First-principles data

vdW-DF predicts that the (0001) surface of V3S4 (trivanadium tetrasulfide) (P6_3/m) (film 8.0 angstroms in thickness) (remark: doubtful: it includes the strain energy of another functional's geometry) has a surface energy γ of 1.0 J/m2.
MACE-MPA-0 (machine-learned potential) gives a (001)-oriented N3 Sc2 Y1 surface (Cmcm) (film 9.3 angstroms in thickness) a surface energy γ of 1.1 J/m2.